gaseous GeCl4(AsH3) by PBE0-D3(BJ) → molecular dipole moment 0.26 D, HOMO energy level -7.88 eV, calculated HOMO-LUMO energy gap 5.37 eV, zero point energy 74.1 kJ/mol, absolute entropy at 298 K (standard state) 484 J/(mol K), harmonic vibrational frequency of the most intense IR band 455 1/cm
intermetallic PtAl (space group P2<sub>1</sub>3) by r²SCAN + defect scattering theory (remark: not checked against measurements; this defect holds the excess only below a site fraction of about 3e-06 at 400 °C; only the initial slope, as a whole at.% may add far less; spin-orbit coupling would change it) → off-stoichiometry residual resistivity coefficient per at.% Al excess, for Al-rich material with V_Pt vacancies at low defect concentration 80.8 uOhm cm
monoclinic P21/c ZrO<sub>2</sub> with 6.25% cation-site Lu doping and 1.56% of O sites vacant for charge compensation, on a (001) polar-phase template at 0% epitaxial strain, in its own energetically favored orientation, one Zr<sub>30</sub>Lu<sub>2</sub>O<sub>63</sub> quasirandom configuration by PBEsol (remark: not checked against measurements) → smallest pseudocubic lattice constant 5.061 Å, intermediate pseudocubic lattice parameter 5.261 Å, maximum pseudocubic lattice parameter 5.298 Å
Sn on W's site in amorphous W4N, mean over sites by PBEsol on r²SCAN geometries (remark: not checked against measurements; a learned potential made the glass; only 2 sites gave a value; sites were chosen for an easy hop of the host's atom) → binding energy of the solute–V_W pair at neighbouring sites (positive = bound) 0.88 eV
gaseous MoCl2Br3, name: tribromodichloromolybdenum by ωB97X-D3(BJ) → minimum Hirshfeld spin population on any Cl atom -0.01, most positive spin population of an individual chlorine atom from Hirshfeld analysis 0.06, minimum Hirshfeld spin population on any Br atom 0.03, most positive spin population of an individual bromine atom from Hirshfeld analysis 0.05
a-GaZnO (Ga:Zn = 1:2), O atom (bonded to 1 Ga and 3 Zn at 1.84 to 2.12 Å), no defects, quench #2 by r²SCAN with semicore states (remark: such values missed their lab check; a learned potential made the glass) → electric quadrupole coupling constant C_Q of the O-17 nucleus -4.27 MHz
the gas-phase dissociative ionization e⁻ + In(CF3) → In + CF3⁺ + 2 e⁻ by PBE0-D3(BJ)//ωB97X-D3(BJ) (remark: not checked against measurements) → thermochemical threshold E<sub>th</sub>(0 K) 11.38 eV
a-InZnO (In:Zn = 1:5), Zn atom (bonded to 4 O; 3.71 Å from the defect) at an O vacancy (charge 0; the missing O was bonded to 4 Zn; nearest metals Zn at 1.4 Å, Zn at 1.7 Å, Zn at 2.1 Å, Zn at 2.5 Å and Zn at 3.6 Å) by r2SCAN (remark: such values missed their lab check; a learned potential made the glass) → ⁶⁷Zn quadrupole coupling constant (C_Q) 18.0 MHz, η (EFG) 0.68